Computed values

Task: estimate the r²SCAN result for the (103) facet of beryllium aluminum sulfide (BeAl2S4) (I-4).
Answer: surface energy 0.76 J/m2

Q: What does r²SCAN give for MgCd3S4 (P-43m)?
A: The lattice thermal conductivity along a at 300 K by the Boltzmann equation in r2SCAN is 8.85 W/(m K), the lattice thermal conductivity along b at 300 K by the Boltzmann equation in r2SCAN is 8.85 W/(m K), the lattice thermal conductivity along c at 300 K by the Boltzmann equation in r2SCAN is 8.85 W/(m K), the free path beyond which half of the heat is carried at 300 K by the Boltzmann equation in r2SCAN is 172.5 nm, the mean lattice thermal conductivity with one isotope of each element at 300 K by the Boltzmann equation in r2SCAN is 9.16 W/(m K) and the share of the heat-carrying phonons' scattering that is by four-phonon collisions at 300 K by the Boltzmann equation in r2SCAN is 24.2 %.

Task: estimate the r²SCAN result for Hf2PbC (P63/mmc).
Answer: coherence length without defects in r2SCAN 2012 nm, London penetration depth without defects in r2SCAN 44 nm, product of λ and the phonons' mean square energy in r2SCAN 320 meV² and logarithmic mean energy of the phonons that couple 15.4 meV

Q: What does r²SCAN, from the optical spectrum give for intermetallic Ag5Al3 (Amm2)?
A: The plasma energy of the free electrons is 7.09 eV.

Q: What does HSE06 give for AgMgGaTe3 (Cm)?
A: The calculated band gap is 1.02 eV.

Q: What does r²SCAN give for intermetallic TaMn3 (Fm-3m)?
A: The formation energy is 0.07 eV/atom.

Task: estimate the Boltzmann equation in r²SCAN+U result for CuTi2O2(PO4)2 (P21/c) (remark: without scattering by spins).
Answer: ratio of the best direction's lattice thermal conductivity to the worst's at 300 K by the Boltzmann equation in r2SCAN+U 1.28, lattice thermal conductivity in its worst direction at 300 K by the Boltzmann equation in r2SCAN+U 2.93 W/(m K), mean lattice thermal conductivity at 300 K by the Boltzmann equation in r2SCAN+U 3.45 W/(m K) and mean lattice thermal conductivity in r2SCAN+U at 300 K in grains of 20 nm 2.3 W/(m K)

Task: estimate the r²SCAN result for scandium sulfide (Sc6S5) (C2/m).
Answer: London penetration depth without defects in r2SCAN, with any correction for spin-orbit coupling 94 nm, coherence length without defects in r2SCAN, with any correction for spin-orbit coupling 2085 nm, product of λ and the phonons' mean square energy in r2SCAN, with any correction for spin-orbit coupling 235 meV² and logarithmic mean energy of the phonons that couple in r2SCAN, with any correction for spin-orbit coupling 21.6 meV

Task: estimate the r²SCAN result for Sr2Ca2P2O (I4/mmm).
Answer: lattice thermal conductivity along a at 300 K by the Boltzmann equation in r2SCAN 4.38 W/(m K), lattice thermal conductivity along b at 300 K by the Boltzmann equation in r2SCAN 4.38 W/(m K), lattice thermal conductivity along c at 300 K by the Boltzmann equation in r2SCAN 3.62 W/(m K), free path beyond which half of the heat is carried at 300 K by the Boltzmann equation in r2SCAN 44.1 nm, mean lattice thermal conductivity with one isotope of each element at 300 K by the Boltzmann equation in r2SCAN 4.15 W/(m K) and share of the heat-carrying phonons' scattering that is by four-phonon collisions at 300 K by the Boltzmann equation in r2SCAN 8.2 %

Task: estimate the r²SCAN result for scheelite-type LiYMo2O8(112) surface (I-4).
Answer: surface energy 0.58 J/m2

Task: estimate the r²SCAN result for intermetallic YCoAl2 (Cmcm).
Answer: volume 17.6 Å³/atom

Q: What does r²SCAN give for La3Hg13 (Amm2)?
A: The ratio of the second-greatest to the greatest of the three principal plasma energies is 0.90, the share of sunlight that a flat surface absorbs is 32 %, the transmittance of daylight through a film 10 nm thick is 30 %, the plasmonic quality −ε1/ε2 at 350 nm is 0.66, the reflectance at 350 nm is 57 % and the contrast of the reflectance between polarisations at 350 nm is 15 points.